Crystal	Space group	Functional	Result
PuNiC₂	Amm2	r²SCAN	⟨V_Bader⟩(Pu) 18.8 Å3; ⟨V_Bader⟩(Ni) 11.8 Å3; ⟨V_Bader⟩(C) 10.1 Å3
CsSe2	C2/c	r2SCAN+rVV10	⟨V_Bader⟩(Cs) 38.0 Å3; ⟨V_Bader⟩(Se) 33.8 Å3
Rb₃Ag₂Br₇	I4/mmm	r2SCAN+rVV10	⟨V_Bader⟩(Rb) 29.3 Å3; ⟨V_Bader⟩(Ag) 16.7 Å3; ⟨V_Bader⟩(Br) 36.9 Å3
Ba2Zn4InGa3	P-4m2	r²SCAN	⟨V_Bader⟩(Ba) 26.5 Å3; ⟨V_Bader⟩(Zn) 19.9 Å3; ⟨V_Bader⟩(In) 25.6 Å3; ⟨V_Bader⟩(Ga) 23.1 Å3
LaYZnAl	F-43m	r²SCAN	⟨V_Bader⟩(La) 24.9 Å3; ⟨V_Bader⟩(Y) 18.6 Å3; ⟨V_Bader⟩(Zn) 26.0 Å3; ⟨V_Bader⟩(Al) 31.9 Å3
Y₆GeSe₂S₃	C2/m	r²SCAN	⟨V_Bader⟩(Y) 15.7 Å3; ⟨V_Bader⟩(Ge) 33.2 Å3; ⟨V_Bader⟩(Se) 31.2 Å3; ⟨V_Bader⟩(S) 28.0 Å3
Ta₃NiAl₂N	Fd-3m	r²SCAN	⟨V_Bader⟩(Ta) 15.5 Å3; ⟨V_Bader⟩(Ni) 20.2 Å3; ⟨V_Bader⟩(Al) 9.3 Å3; ⟨V_Bader⟩(N) 9.6 Å3
Y₆AuBi₂	P-62m	r2SCAN+rVV10	⟨V_Bader⟩(Y) 20.8 Å3; ⟨V_Bader⟩(Au) 42.2 Å3; ⟨V_Bader⟩(Bi) 45.1 Å3
Be₂(BO₃)I	R-3c	r²SCAN	⟨V_Bader⟩(Be) 1.6 Å3; ⟨V_Bader⟩(B) 1.6 Å3; ⟨V_Bader⟩(O) 15.4 Å3; ⟨V_Bader⟩(I) 51.2 Å3
K₆AtCl₅	C2/m	r2SCAN+rVV10	⟨V_Bader⟩(K) 21.9 Å3; ⟨V_Bader⟩(At) 60.2 Å3; ⟨V_Bader⟩(Cl) 40.5 Å3
SrNi₂S₃	P4₁2₁2	r²SCAN	⟨V_Bader⟩(Sr) 20.1 Å3; ⟨V_Bader⟩(Ni) 13.9 Å3; ⟨V_Bader⟩(S) 24.2 Å3
Cu₂Au₈Zn	C2/m	r²SCAN	⟨V_Bader⟩(Cu) 11.2 Å3; ⟨V_Bader⟩(Au) 18.1 Å3; ⟨V_Bader⟩(Zn) 11.4 Å3
TlGdAgTe3	Cmcm	r2SCAN+rVV10	⟨V_Bader⟩(Tl) 29.4 Å3; ⟨V_Bader⟩(Ag) 21.8 Å3; ⟨V_Bader⟩(Gd) 18.4 Å3; ⟨V_Bader⟩(Te) 38.4 Å3
C₉H₆N₂OS₂	P-1	r2SCAN+rVV10	⟨V_Bader⟩(C) 9.6 Å3; ⟨V_Bader⟩(H) 5.8 Å3; ⟨V_Bader⟩(O) 17.2 Å3; ⟨V_Bader⟩(N) 14.0 Å3; ⟨V_Bader⟩(S) 27.0 Å3
Cs₂PbGeO₄	Pmmn	r²SCAN	⟨V_Bader⟩(Cs) 34.0 Å3; ⟨V_Bader⟩(Pb) 26.3 Å3; ⟨V_Bader⟩(Ge) 8.3 Å3; ⟨V_Bader⟩(O) 17.2 Å3
VP₂	C2/m	r²SCAN	⟨V_Bader⟩(V) 8.7 Å3; ⟨V_Bader⟩(P) 16.1 Å3
RbLiScF₅	C2/c	r²SCAN	⟨V_Bader⟩(Rb) 25.5 Å3; ⟨V_Bader⟩(Li) 3.3 Å3; ⟨V_Bader⟩(Sc) 8.1 Å3; ⟨V_Bader⟩(F) 17.4 Å3
C6H24I2N4O2	P21/c	r2SCAN+rVV10	⟨V_Bader⟩(C) 7.8 Å3; ⟨V_Bader⟩(H) 4.7 Å3; ⟨V_Bader⟩(O) 20.0 Å3; ⟨V_Bader⟩(N) 12.6 Å3; ⟨V_Bader⟩(I) 52.8 Å3
TaNi₂Se₂S	P2₁/m	r2SCAN+rVV10	⟨V_Bader⟩(Ni) 11.6 Å3; ⟨V_Bader⟩(Ta) 12.9 Å3; ⟨V_Bader⟩(Se) 26.0 Å3; ⟨V_Bader⟩(S) 23.2 Å3
MgRh₄Zn₂Si	P4/mmm	r²SCAN	⟨V_Bader⟩(Mg) 4.9 Å3; ⟨V_Bader⟩(Rh) 17.4 Å3; ⟨V_Bader⟩(Zn) 10.7 Å3; ⟨V_Bader⟩(Si) 10.5 Å3
Ta6MnRu5	Immm	r²SCAN	⟨V_Bader⟩(Ta) 13.8 Å3; ⟨V_Bader⟩(Mn) 13.1 Å3; ⟨V_Bader⟩(Ru) 18.1 Å3
CsMnPO₃F₃	C222₁	r2SCAN+U	⟨V_Bader⟩(Cs) 36.7 Å3; ⟨V_Bader⟩(Mn) 7.7 Å3; ⟨V_Bader⟩(P) 2.8 Å3; ⟨V_Bader⟩(O) 15.4 Å3; ⟨V_Bader⟩(F) 15.7 Å3
TiV5Sn2	P-4m2	r²SCAN	⟨V_Bader⟩(Ti) 11.8 Å3; ⟨V_Bader⟩(V) 13.9 Å3; ⟨V_Bader⟩(Sn) 24.2 Å3
MnGe₂Te₂F₂	P-4m2	r²SCAN	⟨V_Bader⟩(Mn) 16.3 Å3; ⟨V_Bader⟩(Ge) 16.6 Å3; ⟨V_Bader⟩(Te) 35.9 Å3; ⟨V_Bader⟩(F) 12.4 Å3